DFT results

compound; symmetry; system; theory; remark; result
HfNb2N; P4/nmm, tetragonal; biaxial ε∥ = +3%, (001) plane; r2SCAN; doubtful: the average over energy may be far from the value at the Fermi level itself, and can even change the other way; electronic DOS in a window of about ±0.2 eV centered on the Fermi energy 0.629 states/eV per atom
Pt3Ni2Ag; P4/mmm, tetragonal; -; PBEsol; -; "electronic DOS in a window of about ±0.2 eV centered on the Fermi energy 1.226 states/eV per atom; spin polarization near EF -39.58 %; Voigt–Reuss–Hill shear modulus 80.37 GPa; polycrystalline Young's modulus (Hill) 215.5 GPa; elastic stiffness constant C11 370.0 GPa; elastic stiffness constant C12 140.7 GPa"